First-principles data

Compound & Space group & System & Method & Remark & Result \\
\hline
tetragonal MoO$_{6}$Sr$_{2}$Zn & - & bands: hse06, direction: fastest, kelvin: 300, field: 300, length: 50, deformation: 0.5 & ensemble Monte Carlo (on r2SCAN's valleys corrected by HSE06, with an input set by hand) & with an input chosen by hand, with imaginary phonons left out, with couplings borrowed from higher states & peak electron drift velocity 0.79 10⁷ cm/s; electric field to reach 90% of the maximum electron drift velocity 1300 kV/cm; electron drift velocity at 300 kV/cm 0.40 10⁷ cm/s; average electron energy at 300 kV/cm 0.056 eV; average electron transit velocity for the first 50 nm traveled in a 300 kV/cm field 0.40 10⁷ cm/s; μ$_{e}$ along the field (Monte Carlo) 20 cm²/(V s) \\
orthorhombic AlSi$_{3}$Ti$_{2}$ & #38 & - & r²SCAN & - & electrical resistivity of a square nanowire 8 nm wide at 300 K (r2SCAN, with any SOC correction) 29.7 uOhm cm; electron Drude lifetime τ$_{D}$ at T = 300 K from r2SCAN, with spin–orbit correction if any 20.9 fs; phonon-limited resistivity at 77 K from the Ziman formula (r2SCAN, including any spin-orbit correction) 1.43 uOhm cm; unscreened free-carrier plasma energy (r2SCAN meta-GGA, any SOC correction included) 3.35 eV; phonon-limited TCR at 300 K (r2SCAN, including any SOC correction) 0.425 % per K; resistivity anisotropy ρ$_{max}$/ρ$_{min}$ (r2SCAN, with any spin-orbit correction) 2.73 \\